## SrZnIn3 (I4mm)
r²SCAN results
shear modulus μ: 28 GPa
Young's modulus: 71 GPa

## RbCu2TaSe4 (Ama2)
r2SCAN+rVV10 results
shear modulus μ: 12 GPa
Young's modulus: 32 GPa

## Li2GeF6 (P42/mnm)
r2SCAN+rVV10 results
shear modulus μ: 36 GPa
Young's modulus: 91 GPa

## SrPtAl3 (I4mm)
r²SCAN results
shear modulus μ: 41 GPa
Young's modulus: 105 GPa